crystal	space group	case	theory	third-order anharmonic force in classically sampled thermal configurations as a percent of the harmonic force	Γ<sub>4ph</sub> as a percentage of Γ<sub>total</sub> for heat-carrying phonons	tunnelling contribution as a percentage of thermal conductivity
RuOF<sub>3</sub>	P2<sub>1</sub>2<sub>1</sub>2<sub>1</sub>	for T = 300 K	r2SCAN	15	11	5
Li<sub>14</sub>P<sub>2</sub>O<sub>3</sub>N<sub>6</sub>	P-3	for T = 300 K	r2SCAN	16	5	12